Calculated properties

formula  symmetry  system  method  remark  result
tetragonal TiTaN₂  I4₁/amd, tetragonal  point defect Ru_Ta, ordered phase of the alloy  PBEsol on r²SCAN geometries  not checked against measurements  solution energy (against bulk Ru and bulk Ta) 3.80 eV
YBi2Cu2O4Se2  I4/mmm  r2SCAN structure  DFT (PBEsol)  -  mean Fermi velocity 3.48 ×10⁵ m/s